Simulation summary

SnAl<sub>5</sub>Zr<sub>2</sub> (space group No. 123) by r2SCAN meta-GGA → net moment 0.00 μB per atom
Th<sub>2</sub>KTe<sub>6</sub> (space group No. 38) by DFT (PBE) → energy of formation -1.11 eV per atom
threefold vacancy beside Sn in HfO2 at Δμ(O) = −3.9 eV by VASP (PBEsol, Makov-Payne) → relaxation energy of the first electron 1.35 eV, correlation energy U -0.512 eV, binding energy 0.393 eV
Al<sub>6</sub>Ga<sub>30</sub>N<sub>36</sub>:Hg by VASP (PBE+U) → barrier to hole capture 0.530 eV, radiative electron capture coefficient 0.335 10⁻¹³ cm³/s
Ti4Re2Hg (space group P4/nmm) by r2SCAN+rVV10 → largest atomic moment 0.52 μB, magnetisation 0.21 T, size of the spin polarisation at Fermi level 5 %, lead of parallel spins over the best other order 0.0 meV per magnetic atom
AlAuKP (space group No. 156) by r2SCAN meta-GGA → net moment 0.00 μB per atom
Tb2HfN2S2 (space group R3m) by r2SCAN meta-GGA → volume 18.3 Å³ per atom
Tm2Ni4InGa (space group Pmm2) by r2SCAN meta-GGA → volume 16.3 Å³ per atom
Sn<sub>2</sub>Nb<sub>3</sub>Hf<sub>3</sub> (space group No. 155), oxygen interstitial defect (O<sub>i</sub>) by r2SCAN meta-GGA → binding energy of one added O atom 4.09 eV, volume that one added O atom takes up 11.4 Å³, change of the cell's net moment with one O atom added 0.84 μB
layered double perovskite Co<sub>2</sub>LaBaO<sub>6</sub> by r2SCAN+U → volume 12.0 Å³ per atom
BaBi3 (space group Pm-3m), (221) surface, another cut by r2SCAN+rVV10 → surface energy 0.55 J/m²
20 µm of 2H-AlGaN2, doped to 4e15 cm⁻³ by PBE bands corrected to HSE06 with PBE electron-phonon scattering, in energy-diffusion and device equations → breakdown voltage 4840 V, peak field at breakdown 3.25 MV/cm
ZrAgAu (space group I4mm) by r2SCAN meta-GGA (remark: the magnetic order is undecided) → largest atomic moment 0.23 μB, magnetisation 0.08 T, size of the spin polarisation at Fermi level 33 %, lead of parallel spins over the best other order -1 meV per magnetic atom
Pd(100)|NiO|NiO at +1.2% strain by VASP (PBE+U) → work function 3.68 eV, ordering energy 62.2 meV, work of separation 0.764 J/m²
HgCs<sub>2</sub>F<sub>4</sub> (space group No. 139) by rev-vdW-DF2 → net moment 0.00 μB per atom
TlScSe2 (space group R-3m) by DD-r2SCANH with spin-orbit coupling → computed band gap 1.03 eV
CaRuZnH6 (space group F-43m) by DFT (PBEsol) → electronic permittivity 6.59, lowest optical vibration at Γ 34 cm⁻¹, highest vibration at Γ, with the longitudinal shift 1910 cm⁻¹
PdLaGe (space group No. 59) by r2SCAN meta-GGA → net moment 0.00 μB per atom
In2O3: In2O3 with 2 Ga, 1 O and 1 Si added, and 3 In removed, in charge state −1, structure 3cbe60 by our DFT code (PBEsol) → energy from the start -0.27 eV
zircon-type HoAsO<sub>4</sub> by r2SCAN meta-GGA → energy of formation -2.63 eV per atom
La3PbC (space group Pm-3m) by r2SCAN+rVV10 → energy of formation -0.58 eV per atom
NpSe<sub>2</sub> (space group No. 129) by r2SCAN meta-GGA → volume 24.2 Å³ per atom
Mg<sub>3</sub>TeO<sub>6</sub> (space group No. 146) by HSE06 hybrid DFT → computed band gap 5.04 eV
SnO:Na (N_Na = 10^16 cm⁻³, T<sub>growth</sub> = 500 °C, anion share = 0) by VASP (PBEsol) → log10 of the holes per cm³ 19.35, log10 of the solubility per cm³ 19.09, supersaturation -0.501 eV